Simulation summary

r2SCAN+rVV10 gives a free-standing (101) slab of polar orthorhombic (Pca21) Hf$_{0.5}$Zr$_{0.5}$O$_2$ with 8 cation layers (polar axis c, Hf and Zr in alternate planes, with 3 × (O added as a peroxide) on each face per 37 Å² cell) (remark: not checked against measurements) an ECoN in cation layer 7 (numbered from the positive face of the polarization) of 6.5 and an ECoN in cation layer 8 (numbered from the positive face of the polarization) of 6.9.